Simulation summary

Within PBEsol on HSE06 geometries, the complex formed by a substitutional carbon impurity at the silicon site and a substitutional germanium impurity at the silicon site in alpha-quartz SiO2 (charge +1, spin 1/2, about C1 symmetry, nucleus: Si with 4 O at 1.61 to 1.62 Å, 4.17 Å from the atom with the most spin) (remark: the isotropic part lacks core polarization) is found to have an isotropic ²⁹Si hyperfine coupling a of 1.54 MHz and an axial ²⁹Si hyperfine coupling b (A∥ = a + 2b) of -0.18 MHz.
Within DD-PBE0 on HSE06 geometries, the complex formed by a substitutional germanium impurity at the silicon site and a substitutional oxygen impurity at the nitrogen site in beta-Si3N4 (charge 0, spin 1/2, on the N site with 3 Si at a mean 1.73 Å, about Cs symmetry, nucleus: Si with 4 N at 1.71 to 1.74 Å, 2.9 Å from the atom with the most spin, mean of 2 alike) (remark: this charge is never the stable one; the isotropic part lacks core polarization) is found to have an isotropic ²⁹Si hyperfine coupling a of 4.62 MHz and an axial ²⁹Si hyperfine coupling b (A∥ = a + 2b) of -0.43 MHz.